Simulation summary

compound  space group  method  result
Mn₂CaRb₃F₉  P3̄m1, no. 164  r2SCAN+U  mean Bader charge (Rb) 0.90 e; mean Bader charge (Ca) 1.66 e; mean Bader charge (Mn) 1.64 e; mean Bader charge (F) -0.85 e
PdPtSb  P4/nmm  r2SCAN  mean Bader charge (Pd) -0.19 e; mean Bader charge (Pt) -0.49 e; mean Bader charge (Sb) 0.68 e
Al₂Au₃Ca  Pnma, no. 62  r2SCAN  mean Bader charge (Ca) 1.49 e; mean Bader charge (Au) -1.74 e; mean Bader charge (Al) 1.87 e
CaMg2Zn9  R-3m  r2SCAN  mean Bader charge (Ca) 1.34 e; mean Bader charge (Mg) 1.55 e; mean Bader charge (Zn) -0.49 e